Compound & System & Method & Remark & Isotropic ¹¹⁵In hyperfine coupling [MHz] & Principal ¹¹⁵In hyperfine value (smallest in size) [MHz] & Principal ¹¹⁵In hyperfine value (middle in size) [MHz] & Principal ¹¹⁵In hyperfine value (largest in size) [MHz] \\
\hline
amorphous InGaZnO4 of low density (4.75 g/cm³) & In atom (neighbours O at 2.09, 2.09, 2.10 and 2.24 Å; nearest metal Ga at 3.09 Å; 1.73 Å from the defect) at an O vacancy (charge +1; the missing O was bonded to 1 In and 2 Ga; nearest metals In at 1.7 Å, Ga at 1.8 Å, Ga at 2.3 Å, Ga at 3.2 Å and Ga at 3.6 Å) & HSE06 on r2SCAN geometries & not checked against measurements; a learned potential made the glass; this method's Ga and In couplings were 30 to 70% too small in two measured radicals; the isotropic part lacks core polarization; this form is never the stable one in HSE06 & 1819 & 1765 & 1768 & 1925 \\